Simulation summary

amorphous Ga38Bi36Te26 oxide by r2SCAN+rVV10 (remark: a learned potential made the glass) → Cahill-Pohl minimum thermal conductivity at room temperature 0.59 W/(m K), high-temperature limit of the Cahill-Pohl minimum thermal conductivity 0.62 W/(m K), longitudinal speed of sound 3.31 km/s, S-wave velocity 1.80 km/s
a-Ge0.48Se0.15S0.37 by r2SCAN+rVV10 (remark: a learned potential made the glass; this method failed its lab check; its conductivities tend to be low) → κAF(300 K) 0.231 W/(m K), heat diffusivity at room temperature 0.150 mm²/s
a-Ge0.36Te0.28Se0.36 by r2SCAN+rVV10 (remark: a learned potential made the glass; its conductivities tend to be high) → Cahill-Pohl minimum thermal conductivity at room temperature 0.28 W/(m K), high-temperature limit of the Cahill-Pohl minimum thermal conductivity 0.29 W/(m K), longitudinal speed of sound 2.42 km/s, S-wave velocity 1.35 km/s
a-As–Se–S (20 at.% As, 40 at.% Se and 40 at.% S) by r2SCAN+rVV10 (remark: a learned potential made the glass) → average Born dynamical charge of arsenic 1.66 e, average Born dynamical charge of sulfur -0.54 e, average Born dynamical charge of selenium -0.27 e
a-La0.52Si0.48O1.74 by HSE (remark: a learned potential made the glass) → calculated energy gap including band tails 5.816 eV
a-Hf0.64Si0.22Zr0.14O2 by r²SCAN (remark: a learned potential made the glass) → static dielectric constant 16.702
a-Y–O (40 at.% Y and 60 at.% O), Si substitutional on O, averaged over sites, EF = E_VBM, relative to elemental Si and O2 molecules by r²SCAN (remark: the same calculation in HSE06 failed its lab check; a learned potential made the glass) → defect formation energy (q = +2) 1.62 eV, defect formation energy (q = +1) 4.48 eV, defect formation energy (q = 0) 7.03 eV, defect formation energy (q = -1) 10.40 eV, defect formation energy (q = -2) 13.65 eV
a-Ta–O (28.6 at.% Ta and 71.4 at.% O), Eu substitutional on Ta, mean of the individual site values by HSE (remark: this method missed its lab check; a learned potential made the glass; only 1 of 6 sites gave a value) → ε_vert(-1→0) − E_VBM 0.02 eV, vertical CTL (-1 → 0) depth from the CBM 4.87 eV